Calculated properties

Formula, System, Theory, Remark, Quadrupole coupling C_Q of ¹¹⁵In [MHz]
amorphous InGaZnO4, "In atom (bonded to 6 O; 3.55 Å from the defect) at an O vacancy holding one H (charge +1; as H on metal; the missing O was bonded to 2 In, 1 Ga and 1 Zn; nearest metals In at 2.0 Å, Zn at 2.1 Å, Ga at 2.2 Å, In at 2.8 Å and Zn at 3.2 Å)", HSE06 on r2SCAN geometries, "such values missed their lab check, which had only other elements; a learned potential made the glass", -246